Computed values

[r2SCAN] InGaZnO4 (amorphous, quench rate = 270 K/ps), O atom (bonded to 1 In, 1 Ga and 1 Zn; 3.34 Å from the defect) at an O vacancy (charge +2; the missing O was bonded to 1 In, 1 Ga and 2 Zn; nearest metals In at 2.2 Å, Ga at 2.4 Å, Zn at 2.4 Å, Zn at 2.5 Å and In at 3.6 Å) (remark: such values missed their lab check; a learned potential made the glass): ¹⁷O QCC (C_Q) = 5.39 MHz, quadrupolar asymmetry parameter ηQ = 0.37